Simulation summary

With DFT-r2SCAN, we obtain for the point defect $\mathrm{Se_{Bi}}$ in AsBiK$_{4}$Na$_{2}$ (P$\bar{6}$m2) (1 in every 4 substituted) (remark: doubtful: the moment doesn't fit the electron count, so bands are partly filled on this k-mesh) a total magnetic moment per cell of 0.500 μ_B and a maximum local spin moment of 0.005 μ_B.
Calculations on the point defect $\mathrm{P_{O}}$ in AcHO (R$\bar{3}$m) (1 in every 8 substituted) with r²SCAN+rVV10 yield a total magnetic moment per cell of 1 μ_B and a maximum local spin moment of 0.491 μ_B.
With DFT-r2SCAN, we obtain for the neutral point defect $\mathrm{V_{Fe}}$ in FeLa$_{2}$LiO$_{6}$ (R$\bar{3}$) (40-atom supercell) (remark: not the ground state) a total magnetic moment per cell of 14 μ_B and a maximum local spin moment of 2.449 μ_B.
With MS0, we obtain for the point defect $\mathrm{Cu_{Ti}}$ in Ruddlesden-Popper strontium orthotitanate (I4/mmm) (1 in every 5 substituted) a total magnetic moment per cell of 1 μ_B and a maximum local spin moment of 0.391 μ_B.
Calculations on the neutral point defect $\mathrm{V_{Sc}}$ (site 2 of 5) in ordered YSc$_{2.5}$In$_{0.5}$N$_{4}$ (R3m) (48-atom supercell) with r²SCAN+rVV10 (remark: doubtful: the moment doesn't fit the electron count, so bands are partly filled on this k-mesh) yield a total magnetic moment per cell of 2.125 μ_B and a maximum local spin moment of 0.380 μ_B.
Calculations on the point defect $\mathrm{Ag_{Cd}}$ (next to 1 S and 3 Te) in Cd$_{3}$STe$_{2}$ (P3m1) (with 8.33% silver) with DFT-PBEsol (remark: doubtful: the moment doesn't fit the electron count, so bands are partly filled on this k-mesh) yield a total magnetic moment per cell of 0.533 μ_B and a maximum local spin moment of 0.070 μ_B.
With DFT-PBEsol, we obtain for the neutral point defect $\mathrm{V_{Sn}}$ in CaK$_{2}$O$_{4}$Sn (P2/m) (32-atom supercell) a total magnetic moment per cell of 4 μ_B and a maximum local spin moment of 0.612 μ_B.
With DFT-PBEsol, we obtain for the point defect $\mathrm{As_{Ge}}$ in GeO$_{8}$Zr$_{3}$ (I$\bar{4}$2m) (1 in every 4 substituted) a total magnetic moment per cell of 1 μ_B and a maximum local spin moment of 0.168 μ_B.
With DFT-r2SCAN, we obtain for the point defect $\mathrm{N_{O}}$ (site 1 of 3) in CoO$_{6}$ReSr$_{2}$ (P2$_{1}$/c) (1 in every 24 substituted) (remark: not the ground state) a total magnetic moment per cell of 9 μ_B and a maximum local spin moment of 2.595 μ_B.
With optB88-vdW, we obtain for a neutral K vacancy in K2NaIrCl6 (I4/m) (30-atom cell) a total magnetic moment per cell of 0.993 μ_B and a maximum local spin moment of 0.263 μ_B.
With BEEF-vdW, we obtain for a neutral Mg vacancy in MgHgS2 (Pmc21) (32-atom cell) (remark: doubtful: the moment doesn't fit the electron count, so bands are partly filled on this k-mesh) a total magnetic moment per cell of 1.885 μ_B and a maximum local spin moment of 0.186 μ_B.
Calculations on the point defect $\mathrm{Cl_{O}}$ (site 2 of 3) in La$_{2}$O$_{6}$W (P2$_{1}$/c) (with 8.33% chlorine) with DFT-PBEsol yield a total magnetic moment per cell of 1 μ_B.